{"formula": "Sn7Li3Te10", "sg": "P4/mmm", "xc": "DFT (r2SCAN)", "shear modulus [GPa]": 17, "elastic modulus [GPa]": 45}
{"formula": "InAgGeS4", "sg": "Pna2_1", "xc": "DFT (r2SCAN)", "shear modulus [GPa]": 14, "elastic modulus [GPa]": 37}
{"formula": "Fe3ScSi2(21-32) slab", "sg": "P6/mmm", "xc": "DFT (r2SCAN)", "electron work function [eV]": 4.22}
{"formula": "Ba4As2Se", "sg": "Pnma", "case": "neutral V_Se, Se-rich chemical potentials", "xc": "DFT (r2SCAN)", "formation energy [eV]": 4.90}
{"formula": "two-layer pseudowollastonite (calcium metasilicate)", "sg": "C2/c", "xc": "hybrid DFT (HSE06)", "calculated band-gap energy [eV]": 6.54}
{"formula": "MgPt2O5HF", "sg": "P6_3/m", "xc": "DFT (r2SCAN)", "total magnetic moment per atom [μ_B/atom]": 0.00}
{"formula": "Bi2ThO4S", "sg": "P2/m", "xc": "DFT (r2SCAN)", "volume per atom [A^3/atom]": 17.2}
{"formula": "Cu2NaGeSe4", "sg": "I-42m", "xc": "r2SCAN+rVV10", "remark": "the magnetic order is undecided", "total magnetic moment per atom [μ_B/atom]": 0.12}